Computed values

hybrid DFT (HSE06) gives the tantalum tin selenide TaSnSe$_2$ [No. 187] a density of states within about 0.2 eV of the Fermi energy of 0.308 states/eV per atom, an average v$_F$ of 5.722 10⁵ m/s, a G$_H$ of 27.34 GPa, an E$_{Hill}$ of 72.38 GPa, an elastic tensor component C$_{11}$ of 143.1 GPa and an elastic tensor component C$_{12}$ of 45.29 GPa.

DFT (PBEsol) gives TaV$_2$ intermetallic [No. 139] a density of states within about 0.2 eV of the Fermi energy of 1.431 states/eV per atom, an average v$_F$ of 3.603 10⁵ m/s, a Drude plasma energy ħω_p averaged over directions of 6.251 eV, a basal-plane Drude plasma energy ħω_p of 6.781 eV, a ħω_p,c of 5.027 eV and a (ρλ)_avg over directions of 5.307 10⁻¹⁶ Ω m².

DFT-LDA predicts that ScRh$_2$Ni intermetallic [No. 123] has a density of states within about 0.2 eV of the Fermi energy of 1.040 states/eV per atom and an average v$_F$ of 3.486 10⁵ m/s.

OFR2 predicts that Ni$_4$BC [No. 123] has a density of states within about 0.2 eV of the Fermi energy of 0.245 states/eV per atom.

revTPSS gives the molybdenum ruthenium iridium oxide MoRuIrO$_6$ [No. 156] (biaxially strained by +0.5% in the (0001) plane) a density of states within about 0.2 eV of the Fermi energy of 0.256 states/eV per atom, a spin polarization P close to the Fermi level of -1.14 % and a largest local magnetic moment (spin contribution) of 1.648 μB.

DFT-LDA predicts that Pt7Ga [Fm-3m] (remark: doubtful) has a density of states within about 0.2 eV of the Fermi energy of 1.189 states/eV per atom.

DFT (PBEsol) predicts that WAg2Cu [Pmmm] has a density of states within about 0.2 eV of the Fermi energy of 0.576 states/eV per atom, an average v$_F$ of 4.171 10⁵ m/s, a Drude plasma energy ħω_p averaged over directions of 5.028 eV and a (ρλ)_avg over directions of 11.69 10⁻¹⁶ Ω m².

LAK predicts that BaMg$_4$La intermetallic [No. 216] has a density of states within about 0.2 eV of the Fermi energy of 0.846 states/eV per atom.

hybrid DFT (HSE06) predicts that CsCl-type ruthenium monoaluminide (+3% shear, axes [001] and [110]) has a density of states within about 0.2 eV of the Fermi energy of 0.622 states/eV per atom, an average v$_F$ of 6.742 10⁵ m/s, an energy relative to the unstrained structure of 4.966 meV atom⁻¹ and a tangential stress of 4.019 GPa.

WC predicts that the cobalt nickel boride CoNiB$_2$ [No. 38] has a density of states within about 0.2 eV of the Fermi energy of 0.514 states/eV per atom and an average v$_F$ of 3.280 10⁵ m/s.

optB88-vdW predicts that CaRu2Ge2 [I4/mmm] has a density of states within about 0.2 eV of the Fermi energy of 0.464 states/eV per atom.

DFT-LDA gives BaCu4As2 [Cmmm] a density of states within about 0.2 eV of the Fermi energy of 0.379 states/eV per atom.

HSE12 gives the manganese platinum germanide Mn$_2$PtGe [No. 123] (-3.6% [100] uniaxial strain) a density of states within about 0.2 eV of the Fermi energy of 0.282 states/eV per atom, a spin polarization P close to the Fermi level of -4.80 %, a largest local magnetic moment (spin contribution) of 4.406 μB, an energy relative to the unstrained structure of 6.623 meV atom⁻¹ and a stress along the uniaxial loading direction (positive for tension) of -3.693 GPa.

DFT (PBEsol) predicts that the indium sulfide In$_3$S$_2$ [No. 166] has a density of states within about 0.2 eV of the Fermi energy of 0.203 states/eV per atom.

hybrid DFT (HSE06) predicts that NiAs-type scandium monotelluride [No. 194] has a density of states within about 0.2 eV of the Fermi energy of 0.515 states/eV per atom.

DFT-LDA gives NbMo4 [R-3m] (on the lattice of VMo4) a density of states within about 0.2 eV of the Fermi energy of 0.497 states/eV per atom.

DFT (PBEsol) gives RuIr$_2$ intermetallic [No. 164] a density of states within about 0.2 eV of the Fermi energy of 0.903 states/eV per atom, an average v$_F$ of 6.481 10⁵ m/s, a G$_H$ of 243.2 GPa, an E$_{Hill}$ of 600.6 GPa, an elastic tensor component C$_{11}$ of 735.6 GPa and an elastic tensor component C$_{12}$ of 220.0 GPa.

hybrid DFT (HSE06) predicts that zirconium trialuminide (Al$_3$Zr) [No. 123] (same cell size and shape as Mg$_3$Zr) has a density of states within about 0.2 eV of the Fermi energy of 0.636 states/eV per atom and an average v$_F$ of 5.226 10⁵ m/s.

HISS predicts that Pt$_2$AsTe [No. 187] has a density of states within about 0.2 eV of the Fermi energy of 0.461 states/eV per atom and an average v$_F$ of 6.749 10⁵ m/s.

SCAN+rVV10 predicts that MgIr2Ga [P4/mmm] has a density of states within about 0.2 eV of the Fermi energy of 0.270 states/eV per atom and an average v$_F$ of 9.046 10⁵ m/s.

DFT (r2SCAN) gives the cobalt aluminum silicide Co$_2$AlSi$_2$ [No. 164] (biaxially strained by +3% in the (0001) plane) a density of states within about 0.2 eV of the Fermi energy of 0.330 states/eV per atom, an energy relative to the unstrained structure of 24.61 meV atom⁻¹ and an avg. in-plane stress (+ = tension) of 10.27 GPa.

TM predicts that ScGeSbTe$_4$ [No. 160] (biaxially strained by -1.5% in the (0001) plane) has a density of states within about 0.2 eV of the Fermi energy of 0.126 states/eV per atom.

hybrid DFT (HSE06) gives Zn$_3$Al intermetallic [No. 139] a density of states within about 0.2 eV of the Fermi energy of 0.260 states/eV per atom and an average v$_F$ of 16.45 10⁵ m/s.

DFT (PBEsol) gives MoMn$_4$ intermetallic [No. 87] a density of states within about 0.2 eV of the Fermi energy of 1.355 states/eV per atom, a spin polarization P close to the Fermi level of 43.16 %, a G$_H$ of 88.31 GPa, an E$_{Hill}$ of 238.1 GPa, an elastic tensor component C$_{11}$ of 375.0 GPa and an elastic tensor component C$_{12}$ of 180.2 GPa.

DFT (PBEsol) predicts that BaSr2Cd [I4/mmm] (on the lattice of BaSr2Zn) has a density of states within about 0.2 eV of the Fermi energy of 0.904 states/eV per atom.

rev-vdW-DF2 predicts that HfRh2Zn [Pmmm] (on the lattice of TaRh2Zn) has a density of states within about 0.2 eV of the Fermi energy of 0.296 states/eV per atom and an average v$_F$ of 5.923 10⁵ m/s.

DFT-LDA gives Cu3Sn4 [C2/m] (+3.38% shear strain between [100] and [010]) a density of states within about 0.2 eV of the Fermi energy of 0.357 states/eV per atom, an energy relative to the unstrained structure of 2.631 meV atom⁻¹ and a tangential stress of 1.254 GPa.

DFT (PBEsol) gives the hafnium tungsten molybdenum silicide HfW$_2$MoSi$_4$ [No. 6] a density of states within about 0.2 eV of the Fermi energy of 0.448 states/eV per atom, a G$_H$ of 108.7 GPa, an E$_{Hill}$ of 278.9 GPa, an isotropic Poisson ratio (VRH) of 0.282, an isotropic aggregate V$_P$ of 5.786 km s⁻¹ and a S-wave velocity of the polycrystalline material of 3.186 km s⁻¹.

r2SCAN+rVV10 gives the lanthanum nickel copper silicide LaNiCuSi$_2$ [No. 119] (same cell size and shape as ZrNiCuSi$_2$) a density of states within about 0.2 eV of the Fermi energy of 0.542 states/eV per atom.

r2SCAN+SOC predicts that VW [Fd-3m] has a density of states within about 0.2 eV of the Fermi energy of 0.924 states/eV per atom and an average v$_F$ of 4.900 10⁵ m/s.

HISS gives ScRhNiGa intermetallic [No. 216] a density of states within about 0.2 eV of the Fermi energy of 0.541 states/eV per atom and an average v$_F$ of 5.258 10⁵ m/s.

BEEF-vdW predicts that ScPtGa [P-62m] has a density of states within about 0.2 eV of the Fermi energy of 0.663 states/eV per atom.